Calculated properties

compound; case; theory; remark; outward kinetic energy left to the O once it has escaped (estimated after a recoil of 12.65 eV) [eV]; outward kinetic energy left to the O once it has escaped (estimated after a recoil of 14.03 eV) [eV]
amorphous HfO2, OH-terminated at 6.7 per nm²; recoil ejection of O from the surface, oxygen at a depth of 3.17 Å from the slab's highest atom, attached through 3 O–Hf bonds, recoiling perpendicularly outward, 0 K, 1.19 nm² cell; r2SCAN molecular dynamics; "not checked against measurements; a learned potential made the glass"; 0.90; 2.84